DFT results

Within r²SCAN, glassy Al–Si–Mg–O (14.2 at.% Al, 14.2 at.% Si, 11 at.% Mg and 60.6 at.% O) (remark: a learned potential made the glass) is found to have an energy of formation of -2.995 eV atom⁻¹.

glassy GeSiTeS (atomic ratio Ge:Si:Te:S = 40:19:32.8:8.2) was studied in r2SCAN+D3 (remark: a learned potential made the glass), where its energy of formation equals 0.036 eV atom⁻¹.

amorphous Y42Al32Si26 oxide was studied in r²SCAN (remark: a learned potential made the glass), where its energy of formation equals -3.362 eV atom⁻¹.

Within r²SCAN, glassy Si–Mg–O–N (27.8 at.% Si, 11.9 at.% Mg, 45.8 at.% O and 14.5 at.% N) (remark: a learned potential made the glass) is found to have an energy of formation of -2.403 eV atom⁻¹.